r2SCAN+rVV10 gives the reaction RuO4 → RuO3* + O* at a full inhibitor layer of isopropanol (bound by iPrOH → C3H7O* + ½ H2; 3.4 per nm²), less one molecule per cell, on pristine Cu(111) (1.48 nm² cell) (remark: not checked against measurements) a transition-state energy (relative to the separated reactants) of -3.08 eV, an activation barrier (from the adsorbed state) of 0.67 eV, a shift of the transition-state energy by the inhibitor (inhibited less uninhibited surface, each at its best site) of -0.27 eV and a reaction energy (from the separated reactants to the adsorbed products) of -3.38 eV.
r2SCAN+rVV10 predicts that an inhibitor layer of p-toluidine (bound by toluidine → C7H8N* + ½ H2) on pristine (100) surface of TiN (1.78 nm² cell, 0.6 molecules per nm²) has a fraction of the surface covered by the molecules' van der Waals spheres of 0.25, a diameter of the widest opening of 10.6 Å and a mean height of the molecules' top atoms above the surface of 4.2 Å.
transition-state theory on optB88-vdW//r2SCAN+rVV10 predicts that the reaction O-H* + MoO2Cl2 → O-MoO2Cl* + HCl at a full inhibitor layer of (dimethylamino)trimethylsilane (bound by SiMe3(NMe2) + H* → SiC3H9* + C2H7N; 2.3 per nm²) on hydroxylated rutile SnO2(110) (4.7 terminal and 4.7 bridging OH per nm²) (1.29 nm² cell, gas at 10 Pa) (remark: not checked against measurements; from a constrained structure, not a true saddle; sensitive to the slab's thickness; the products lie above the transition state; with estimated vibrations) has a log10 of the net rate per site in s⁻¹, ignoring competing reactions (250 °C) of -6.4, a log10 of the net rate per site in s⁻¹, ignoring competing reactions (400 °C) of -4.4 and a log10 of the net rate per site in s⁻¹, ignoring competing reactions (550 °C) of -3.2.
rev-vdW-DF2//r2SCAN+rVV10 predicts that the reaction [C2H5O]* + Hf(MeCp)2Me(OMe) → Me* + [C2H5O]Hf(MeCp)2(OMe) (Hf(MeCp)2Me(OMe) = methoxo(methyl)bis(methylcyclopentadienyl)hafnium) at a full inhibitor layer of ethanol (bound by EtOH + OH* → C2H5O* + H2O; 5.9 per nm²) on OH-terminated amorphous HfO2 (6.7 OH nm⁻²) (1.19 nm² cell) (remark: not checked against measurements; a higher saddle may lie on the way; one patch of a glass that a learned potential made) has a transition-state energy (relative to the separated reactants) of 2.84 eV and an activation barrier (from the adsorbed state) of 3.56 eV.
r2SCAN+rVV10 predicts that the reaction C4H7O* + H2 → C4H8O + H* at a full inhibitor layer of butanoic acid (bound by nPrCOOH → C4H7O* + O* + ½ H2; 3.9 per nm²) on pristine Mo(110) (1.54 nm² cell) (remark: the top comes before the co-reactant splits) has a Bader charge of the reacting C atom at the transition state of 0.04 e and a Bader charge of the reacting O atom at the transition state of -1.11 e.
transition-state theory on rev-vdW-DF2//r2SCAN+rVV10 predicts that MoCl5 adsorbed on a full inhibitor layer of trimethoxy(propyl)silane (bound by Si(nPr)(OMe)3 + H* → SiC5H13O2* + CH4O; 1.6 per nm²), less one molecule per cell, on amorphous Ta2O5 with 4.7 OH per nm² (1.27 nm² cell, gas at 10 Pa) (remark: not checked against measurements; one patch of a glass that a learned potential made; the slab has a lower form; with estimated vibrations) has a log10 of the equilibrium fractional coverage by the intact molecule, ignoring reactions (400 °C) of -4.5.
transition-state theory on rev-vdW-DF2//r2SCAN+rVV10 gives the reaction MoO2Cl2 → MoO2Cl* + Cl* at a full inhibitor layer of aniline (bound by aniline → C6H6N* + ½ H2; 3.5 per nm²) on W(110), with half a layer of O in threefold hollows (2×1) (1.70 nm² cell, gas at 10 Pa) (remark: not checked against measurements; from a constrained structure, not a true saddle; the product can fall back, so it assumes a further step that takes 1 s; the top may be a constrained point on the way into the layer; with estimated vibrations) a log10 of the net rate per site in s⁻¹, ignoring competing reactions (250 °C) of -19.0, a log10 of the net rate per site in s⁻¹, ignoring competing reactions (400 °C) of -17.9 and a log10 of the net rate per site in s⁻¹, ignoring competing reactions (550 °C) of -17.2.
rev-vdW-DF2//r2SCAN+rVV10 gives tetrakis(dimethylamido)hafnium adsorbed on a full inhibitor layer of aniline (bound by aniline + OH* → C6H6N* + H2O; 3.3 per nm²), less one molecule per cell, on hydroxyl-covered hexagonal La2O3(0001) (OH coverage 10.0 nm⁻²) (1.20 nm² cell) (remark: not checked against measurements; the slab has a lower form; the surface has many forms, and lower ones may exist) a molecular adsorption energy (negative if bound) of -0.79 eV.
transition-state theory on optB88-vdW//r2SCAN+rVV10 predicts that the reaction O-H* + Cu(hfac)2 → O-Cu(hfac)* + Hhfac (Cu(hfac)2 = bis(hexafluoroacetylacetonato)copper) at a full inhibitor layer of (dimethylamino)trimethylsilane (bound by SiMe3(NMe2) + H* → SiC3H9* + C2H7N; 2.8 per nm²) on OH-terminated amorphous SiO2 (4.1 OH nm⁻²) (1.45 nm² cell, gas at 10 Pa) (remark: not checked against measurements; crowded by its periodic images; one patch of a glass that a learned potential made; the slab has a lower form; with estimated vibrations) has a Arrhenius activation energy of the reaction from the adsorbed state (250 °C) of 2.04 eV and a log10 of the rate constant of the reaction from the adsorbed state in s⁻¹ (250 °C) of -8.0.
r2SCAN+rVV10 predicts that the reaction [C6H5O]* + Hf(NMe2)4 → NMe2* + [C6H5O]Hf(NMe2)3* (Hf(NMe2)4 = tetrakis(dimethylamido)hafnium) at a full inhibitor layer of phenol (bound by phenol → C6H5O* + ½ H2; 2.5 per nm²) on pristine Ru(0001) (1.57 nm² cell) (remark: an unconfirmed saddle) has a Bader charge of the reacting Ru atom at the transition state of 0.21 e, a Bader charge of the reacting O atom at the transition state of -1.23 e, a Bader charge of the reacting Hf atom at the transition state of 2.44 e and a Bader charge of the reacting N atom at the transition state of -1.08 e.
HSE06-D3(BJ)//r2SCAN+rVV10 gives the reaction O-[C3H9Si]* + InMe3 → O-InMe2* + [C3H9Si]Me (InMe3 = trimethylindium) at a full inhibitor layer of (dimethylamino)trimethylsilane (bound by SiMe3(NMe2) + H* → SiC3H9* + C2H7N; 2.7 per nm²), less one molecule per cell, on OH-terminated amorphous Al2O3 (7.2 OH nm⁻²) (1.11 nm² cell) (remark: not checked against measurements; its electronic state is in doubt; one patch of a glass that a learned potential made; the slab has a lower form) a transition-state energy (relative to the separated reactants) of 2.35 eV and an activation barrier (from the adsorbed state) of 3.70 eV.
r2SCAN+rVV10 gives the reaction Ru(acac)2(CO)2 → Ru(acac)(CO)2* + acac* (Ru(acac)2(CO)2 = bis(acetylacetonato)dicarbonylruthenium) on OH-covered wurtzite CoO(0001) (5.7 bridging OH/nm²) as a model for the native oxide on Co (1.40 nm² cell) (remark: not checked against measurements) a reaction energy (from the separated reactants to the adsorbed products, with the surface annealed) of -1.55 eV.